hybrid DFT (HSE06) run on YZrZn2, (110) film, about 7 Å thick (on the ordered crystal's own axes) finished: WF = 3.72 eV
r²SCAN-L run on (0001)-oriented PdAg3 surface in P6_3/mmc, #194, t_film = 11.6 Å (remark: doubtful) finished: WF = 4.51 eV
DFT (LDA) run on (10-10)-oriented MgZrSb2 surface in P-3m1, #164, t_film = 14.1 Å finished: WF = 4.79 eV
hybrid DFT (HSE06) run on (001)-oriented Au8InSn2 surface in C2/m, #12, t_film = 12.9 Å finished: WF = 4.51 eV
DFT (r2SCAN) run on (10-10)-oriented CsSnBi surface in P6_3mc, #186, t_film = 7.9 Å finished: WF = 3.20 eV
vdW-DF-C09 run on (110)-oriented Mg4ZnGa surface in P4/mmm, #123, t_film = 4.6 Å finished: WF = 3.19 eV
DFT (r2SCAN) run on (110)-oriented TiRh8 surface in I4/mmm, #139, t_film = 17.1 Å finished: WF = 4.83 eV
r²SCAN-L run on LiO2 in Pa-3, (001) surface, 7.2 Å film finished: WF = 5.47 eV
DFT (LDA) run on (11-20)-oriented NaIrS2 surface in P-3m1, #164, t_film = 5.4 Å finished: WF = 4.67 eV
DFT (PBEsol) run on (11-20)-oriented Ru2CoNi3 surface in P3m1, #156, t_film = 5.2 Å finished: WF = 4.58 eV
WC run on (010)-oriented LaCoAl surface in C2/m, #12, t_film = 8.9 Å finished: WF = 3.03 eV
rVV10 run on ZrSHBr in R3m, #160, sheet, 4-layer slab (remark: doubtful) finished: WF = 6.84 eV